formula; symmetry; functional; remark; ΔE_mix vs. P-6m2 VC and P-6m2 WC [meV atom⁻¹]
VWC₂; Imm2, orthorhombic; r²SCAN; doubtful: the cells may be in different spin or electronic states, so their differences needn't come from the stated change; 32.69